DFT results

According to hybrid DFT (HSE06), the O–Al complex (O(i)–Al(Y)) in C-type Y2O3 (charge +1, spin 1/2, on the Y site with 6 O at a mean 2.28 Å, about C1 symmetry, nucleus: O with 1 Al at 1.94 Å and 3 Y at 2.33 to 2.51 Å, 3.04 Å from the atom with the most spin) (remark: this charge is never the stable one) has an isotropic ¹⁷O hyperfine coupling a of -2.43 MHz, an axial ¹⁷O hyperfine coupling b (A∥ = a + 2b) of -3.19 MHz, a quadrupole coupling eQVzz/h of ¹⁷O of -2.16 MHz, a field-gradient asymmetry η of 0.30, a net spin on the atom (in its Voronoi cell) of 0.016 electrons and a net p spin on the atom (in its PAW sphere) of 0.015 electrons.
At the r2SCAN on HSE06 geometries level, the O–Si complex (O(i)–Si(Hf)) in ferroelectric orthorhombic HfO2 (charge -1, spin 1/2, about C1 symmetry, nucleus: O with 1 Si at 1.76 Å, 1 O at 1.98 Å and 2 Hf at 2.13 to 2.26 Å, part of the defect and with the most spin) (remark: this charge is never the stable one; the electron may be partly the host's own; in a test radical the isotropic part was over 25% off the all-electron value) shows an isotropic ¹⁷O hyperfine coupling a of -92.5 MHz and an axial ¹⁷O hyperfine coupling b (A∥ = a + 2b) of -79.8 MHz.
According to hybrid DFT (HSE06), the Hf–C complex (HfZr–CO) in monoclinic ZrO2 (charge +3, spin 1/2, on the O site with 3 Zr at a mean 2.09 Å, about C1 symmetry, nucleus: O with 1 C at 1.39 Å and 3 Zr at 2.21 to 2.63 Å, 1.39 Å from the atom with the most spin) has an isotropic ¹⁷O hyperfine coupling a of -10.0 MHz, an axial ¹⁷O hyperfine coupling b (A∥ = a + 2b) of -14.8 MHz, a quadrupole coupling eQVzz/h of ¹⁷O of -7.81 MHz, a field-gradient asymmetry η of 0.66, a net spin on the atom (in its Voronoi cell) of 0.093 electrons and a net s spin on the atom (in its PAW sphere) of 0.001 electrons.
According to hybrid DFT (HSE06), the P–Al complex (PSi–AlSi) in ZrSiO4 [I41/amd] (charge +1, spin 1/2, about Cs symmetry, nucleus: O with 1 Al at 1.81 Å and 2 Zr at 2.23 to 2.34 Å, with the most spin) has an isotropic ¹⁷O hyperfine coupling a of -47.4 MHz, an axial ¹⁷O hyperfine coupling b (A∥ = a + 2b) of -126 MHz, a quadrupole coupling eQVzz/h of ¹⁷O of -14.6 MHz, a field-gradient asymmetry η of 0.17, a net spin on the atom (in its Voronoi cell) of 0.853 electrons and a net s spin on the atom (in its PAW sphere) of 0.012 electrons.